First-principles data

With r2SCAN+rVV10, we obtain for BiAuSr in P63mc, no. 186 a magnetic moment per atom of 0.00 μB/atom. With PBE, we obtain for PtV9 in R-3m, no. 166 a magnetic moment per atom of 0.00 μB/atom. Calculations on AgPd2Re2 in P-3m1, no. 164 with BEEF-vdW yield a magnetic moment per atom of 0.00 μB/atom. Calculations on alpha-AlCaF5 with r2SCAN yield a magnetic moment per atom of 0.00 μB/atom. Calculations on CsSbF6 in R-3, no. 148 with r2SCAN yield a magnetic moment per atom of 0.00 μB/atom. With r2SCAN, we obtain for Cs2HfF6 in P-3m1 a magnetic moment per atom of 0.00 μB/atom. With r2SCAN, we obtain for coldwellite (Ag2Pd3S) a magnetic moment per atom of 0.00 μB/atom. Calculations on Cs2CaMgCl6 in P4/mmm with r2SCAN+rVV10 yield a magnetic moment per atom of 0.00 μB/atom. Calculations on α-GeSe in Pnma, no. 62 with rev-vdW-DF2 yield a magnetic moment per atom of 0.00 μB/atom. With r2SCAN, we obtain for CsPH2 in Imm2, no. 44 a magnetic moment per atom of 0.00 μB/atom. Calculations on Ga2SiO5 in P-1, no. 2 with PBEsol yield a magnetic moment per atom of 0.00 μB/atom. With r2SCAN, we obtain for ZnAl3 in Pm-3m a magnetic moment per atom of 0.00 μB/atom. With r2SCAN, we obtain for fcc ScH2 a magnetic moment per atom of 0.00 μB/atom. Calculations on Au2YBaGe2 in P-6m2, no. 187 with PBE yield a magnetic moment per atom of 0.00 μB/atom. With r2SCAN+rVV10, we obtain for CdBiO2Cl in P21/m, no. 11 a magnetic moment per atom of 0.00 μB/atom. Calculations on HfIrSi in Pnma with r2SCAN yield a magnetic moment per atom of 0.00 μB/atom.